Task: estimate the M06 result for a neutral Mg-on-Zn antisite in MgCdZn2O4 (space group I-42m) (32-atom cell).
Answer: computed maximum gap around the Fermi energy 3.326 eV and computed E_gap (HOMO-LUMO) 3.326 eV

Experiment gives undoped V2O5 (orthorhombic, Pmmn) an optical gap of 2.2 eV (single crystal, optical absorption edge).
Q: What does HSE06 give for the He_i (q = 0) defect in vanadium(V) oxide (space group Cc) (28 atoms/cell) (remark: doubtful: the cells may differ in a second way, such as a distortion that only some of them made, so their differences needn't come from the stated change)?
A: The computed maximum gap around the Fermi energy is 2.860 eV and the computed E_gap (HOMO-LUMO) is 2.860 eV.